First-principles data

CsK3ZnBi2 (P63/mmc) was studied in r2SCAN+rVV10, where its electron effective mass equals 0.18 m_e.
Ta4BS5 (C2/m) was studied in DFT-r2SCAN, where its width of hyperbolic range equals 0.69 eV and its mean interband ε2 from 800 to 2500 nm equals 4.3.
Within DFT-r2SCAN, KZnInF6 (P-31c) is found to have a nearest neighbours (Zn–F) of 2.04 Å, a nearest neighbours (In–F) of 2.09 Å and a nearest neighbours (K–F) of 2.67 Å.
Within DFT-r2SCAN, Zr2Ti2Zn (C2/c) is found to have a log moment slope with log volume of 2.80 and a hydrostatic bulk modulus of 95.1 GPa.